Computed values

Formula & Symmetry & Functional & Volume [Å³ per atom] \\
\hline
Al10C3N6 & R3m & r2SCAN & 10.8 \\
monoclinic Bi1 Na2 Nb1 O6 & P2$_{1}$/c & r2SCAN & 12.2 \\